Computed values

r²SCAN gives LiCa7Sn4Se16 in C2/m a modulus of rigidity of 18 GPa and a Young's modulus of elasticity of 47 GPa. HSE06 predicts that monoclinic LaIn$_3$S$_6$ in #11 has a theoretical E$_g$^dir of 1.96 eV and a theoretical band-gap energy (incl. SOC) of 1.91 eV. GW (G₀W₀@r²SCAN) gives monoclinic strontium selenate in #14 (start: r²SCAN) a theoretical energy gap of 7.39 eV. r²SCAN predicts that Mn in an interstitial position ($\mathrm{Mn_{i}}$) in alpha-strontium metasilicate in #15 has a binding energy of an extra manganese atom to the host lattice of -4.24 eV, a partial atomic volume of a single added Mn atom of 11.6 Å3 and a change in the cell's net magnetic moment due to a single manganese interstitial of 5 μB.